DFT results

1. TiMo3N4 [#187], neutral missing N atom (v_N) (next to 3 Mo and 3 Ti), relative to the pure elements, supercell of 32 atoms: PET-OMat-S (machine-learned potential) formation energy 3.05 eV
2. GeSi13 [#8], neutral antisite Ge on the Si sublattice (Ge_Si) (site 3 of 13), Si-rich case, periodic cell with 42 atoms: PET-MAD-S 1.6 (machine-learned potential) formation energy 0.00 eV
3. cubic WO3, neutral missing W atom (v_W), W-rich case, periodic cell with 32 atoms: LDA (remark: doubtful: it includes the strain energy of another functional's geometry) formation energy 19.14 eV
4. In3P2As [P3m1], neutral In-on-P antisite (site 2 of 2), 24-atom cell, from the pure elements: r2SCAN (remark: doubtful: it includes the strain energy of another functional's geometry) formation energy 2.66 eV
5. Ti2NbMoN4 [#164], neutral antisite Mo on the Nb sublattice (Mo_Nb), relative to the pure elements, supercell of 32 atoms: PET-MAD-S 1.6 (machine-learned potential) formation energy 0.91 eV
6. AlBAs2 [#115], neutral antisite As on the Al sublattice (As_Al), relative to the pure elements, supercell of 32 atoms: PET-OMat-S (machine-learned potential) formation energy 2.23 eV
7. Al4Te2SeS [#156], neutral antisite Se on the S sublattice (Se_S), relative to the pure elements, supercell of 32 atoms: LDA formation energy 0.32 eV
8. MoReS3Te [#156], neutral interstitial Re (Re_i), relative to the pure elements, supercell of 24 atoms: PBEsol (remark: doubtful: it includes the strain energy of another functional's geometry) formation energy 2.94 eV